DFT results

crystal  symmetry  case  functional  remark  theoretical smallest direct gap [eV]
ordered Hg₀.₅Zn₀.₅F₂  -  (100) thin film, ~10 Å thick ({110} of the parent tetragonal lattice)  DFT-LDA  -  1.565
ordered Ga₀.₅Al₀.₅Sb₀.₅As₀.₅  No. 160  -  HSEsol  -  1.047
SiGe₅C₆  No. 157  (101̄0)-oriented surface, t_film = 14.3 Å  rVV10  -  0.787
ScInO3  R3c  -  DFT (PBEsol)  -  2.848
ordered WSe₁.₅S₀.₅  No. 8  -  r2SCAN+D3(BJ)  -  1.569
AsSbSe₂Te  No. 160  -  PBE+D3(BJ)  -  0.277
MgCdZn2S4  P3m1  -  HSE06@PBE  -  2.741
TiO₂  -  (001) thin film, thickness: approx. 9 Å  r2SCAN meta-GGA  -  3.165
GeSi₂  No. 12  (001)-oriented surface, 10.1 Å slab, dangling bonds saturated with H  HSE06@PBE  -  2.127
LiNO2  Imm2  (010) surface, 12.9 Å film  HSE06@PBE  -  3.815
ordered KCl₀.₅Br₀.₅  No. 123  (110)-oriented surface, t_film = 6.6 Å  HSE06@PBE  -  5.740
Y2Sc3N5  Immm  (010) surface, 9.3 Å film  DFT (PBEsol)  doubtful: the gap is so narrow that the bands may be crossed or inverted  0.027